Computed values

Calculations on the aqueous equilibrium [Zr(H2O)8]⁴⁺ ⇌ [Zr(OH)(H2O)6]³⁺ + H2O + H⁺ with PBE0-D3(BJ)/SMD//B3LYP-D4 with 12 explicit outer waters (remark: the same calculation in ωB97M-V/SMD missed its lab check; the method's mean absolute error on like measurements is 2.2 log units; a structure keeps a stray imaginary mode) yield a pK_a at 25 °C of -4.3.
With r2SCAN, we obtain for interstitial Co in α-Al2O3 (space group R-3c) (in the lowest form on its migration path) (remark: not checked against measurements) an Ω<sub>rel</sub> for q = +1 with E<sub>F</sub> at the valence-band maximum of 10.4 Å^3 and a trace of the relaxation volume tensor for q = +1, E<sub>F</sub> at the CBM of 18.4 Å^3.
With HSE06, we obtain for a C atom occupying an O lattice site (C<sub>O</sub>) in monoclinic HfO<sub>2</sub> (space group #14) (charge -1, spin 1/2, on the O site with 4 Hf at a mean 2.20 Å, about C1 symmetry, nucleus: Hf with 6 O at 2.04 to 2.27 Å and 1 C at 2.27 Å, 2.27 Å from the atom with the most spin) (remark: this charge is never the stable one; the isotropic part lacks core polarization) an A<sub>iso</sub>(¹⁷⁷Hf) of 138 MHz and a ¹⁷⁷Hf anisotropic hyperfine parameter b (A∥ = a + 2b) of 18.1 MHz.
With HSE06, we obtain for C on B's site in h-BN (space group P63/mmc) (at the measured lattice, charge 0, spin 1/2, about C3v symmetry, nucleus: C with 3 N at 1.41 Å, part of the defect and with the most spin) an A<sub>iso</sub>(¹³C) of 115 MHz, a ¹³C anisotropic hyperfine parameter b (A∥ = a + 2b) of 68.8 MHz, a Voronoi spin population of the atom of 0.562 electrons, an integrated s spin density inside the atomic PAW sphere of 0.028 electrons and a local p-channel spin population (PAW-sphere projection) of 0.354 electrons.
With transition-state theory on RPBE//r2SCAN+rVV10, we obtain for the reaction H* + H* → H2(g) (recombinative desorption) at neighbouring atoms of two dimers in one row (Si-H and Si-H) on H-terminated Si(001)-(2×1) with one Ge atom in the nearest equivalent surface site not bonded to the reaction site (2.36 nm² cell) (remark: r2SCAN+rVV10 missed its lab check on barriers) a log10 of the rate coefficient for crossing the barrier, in s⁻¹, at 400 °C of -1.5, a log10 of the rate coefficient for crossing the barrier, in s⁻¹, at 600 °C of 2.1, a log10 of the rate coefficient for crossing the barrier, in s⁻¹, at 800 °C of 4.3 and a log10 of the rate coefficient for crossing the barrier, in s⁻¹, at 1000 °C of 5.9.
Calculations on inward diffusion of C at the Al/Ni-terminated NiAl(110) surface (1.4 C atoms/nm², from its most stable site on the surface to that up to 2.15 Å deep) with BEEF-vdW on rescaled rev-vdW-DF2 geometries (remark: not checked against measurements) yield an overall ΔE‡ (no ZPE correction) of 0.95 eV.
Calculations on yttrium-on-aluminum-site plus aluminum monovacancy pair in Al3 Y1 (space group #194) with PBEsol + transition-state theory with r2SCAN vibrations (remark: the same calculation in r2SCAN missed its lab check on diffusion in compounds) yield a log10 of the defect diffusion coefficient along the c axis in cm²/s at 300 °C of -14.5.
Calculations on a B interstitial defect (B<sub>i</sub>) in 3R-MoS<sub>2</sub> (space group #160) with HSE06 (remark: a lower state may be missing; this method missed its lab check) yield a highest stable charge state of 1 e and a lowest stable charge state of -1 e.
With r2SCAN, we obtain for diffusion of the P<sub>Si</sub>-V<sub>Si</sub> complex in 4H-SiC (path: the lowest for long-range travel within one plane, charge +1) (remark: a change of spin could lower the barrier; a rival form or path lies close; not checked against measurements) a pressure derivative of the migration barrier, dE_m/dP of 12.5 Å^3, a strain derivative of the migration barrier for biaxial strain in the (001) plane (tensile positive) of -182 meV/%, a smallest signed change in migration barrier per unit tensile strain over all orientations, uniaxial stress along [100] of -132 meV/% and an upper limit over orientations of the slope of hopping barrier versus tensile strain, uniaxial loading along [100] of 45 meV/%.
With LDA on rescaled PBEsol geometries, we obtain for the (3 -1 1) surface of Cu (space group Fm-3m) (unreconstructed, vicinal to (100)) (remark: not checked against measurements) a WF of 4.79 eV.
Calculations on Bi on Si's site in beta-Si3N4 (space group P63/m) (in its lowest form at each charge) with DD-r2SCAN (remark: not checked against measurements) yield a trap level E<sub>t</sub> − E<sub>v</sub> (−1/−2) of 5.43 eV, a pressure coefficient of ε(-1/-2) − E<sub>V</sub> of 6 meV/GPa and a pressure coefficient of the energy separation from the (-1/-2) level up to the CBM of 8 meV/GPa.
With r2SCAN, we obtain for substitutional Cu on the Al site at the Σ3 (112)[1-10] symmetric tilt grain boundary of CsCl-type RhAl (substituting for Al 1.3 Å from the boundary plane, one solute atom per 0.87 nm²) (remark: not checked against measurements) a segregation energy from substitutional solution in the RhAl bulk (negative when the solute is bound) of -0.08 eV.
Calculations on the gas-phase dissociative ionization e⁻ + SiH(NMe2)3 → SiH(NMe2)2 + NMe2⁺ + 2 e⁻ with B2GP-PLYP-D3(BJ)//ωB97X-D3(BJ) (remark: not checked against measurements; a ground state's spin is unsure; the ion is taken intact, though it has a lower isomer) yield a thermochemical reaction threshold ΔE(0 K) of 12.92 eV.
Calculations on solid Al(iPr-guan)2Cl (molecular crystal, space group P21/c, 4 formula units per primitive cell) with r2SCAN-D4//rev-vdW-DF2 (remark: the same calculation in rev-vdW-DF2 missed its lab check on differences between like compounds) yield a static sublimation energy without vibrational contributions of 129.2 kJ/mol, a latent heat of sublimation at 298 K, estimated by subtracting 2RT from the static energy of 124.2 kJ/mol and a ΔE<sub>disp</sub> (D4 part of the static sublimation energy) of 84.0 kJ/mol.
With transition-state theory on r2SCAN+rVV10, we obtain for the reaction Ru(EtCp)2 → Ru(EtCp)* + EtCp* (Ru(EtCp)2 = bis(ethylcyclopentadienyl)ruthenium) at a full inhibitor layer of acetic acid (bound by AcOH → C2H3O2* + ½ H2; 6.8 per nm²), less one molecule per cell, on bare Co(0001) (1.47 nm² cell, gas at 10 Pa) (remark: not checked against measurements; from a constrained structure, not a true saddle; the inhibitors move aside, over an unknown barrier; with estimated vibrations) a log10 of the pre-exponential factor for the reaction from the adsorbed state in s⁻¹ at 250 °C of 13.1 and a log10 k<sub>fwd</sub> (k<sub>fwd</sub> in s⁻¹, adsorbed reactant) at 250 °C of -27.7.
Calculations on substrate-free 1L 2H-MoTe<sub>2</sub> with one Pt adatom with rev-vdW-DF2 (remark: the same atoms are lower as another defect; not checked against measurements) yield a binding energy of the free neutral atom to the sheet (positive if bound) of 3.54 eV.